Calculated properties

[r2SCAN meta-GGA] Cu2GeSe3 (100) (Cmc21), 5.8 Å film: surface energy = 0.27 J/m2
[r2SCAN meta-GGA] IrAsTe (010) (P21/c), 12.3 Å film: surface energy = 1.27 J/m2
[HSE06 hybrid DFT] Ga2IrSc (110) (Cmcm), 3.8 Å film (remark: doubtful: it includes the strain energy of another functional's geometry): surface energy = 1.69 J/m2
[EAM (force field)] Al2CuPd (110) (Fm-3m), 10.6 Å film: surface energy = 1.20 J/m2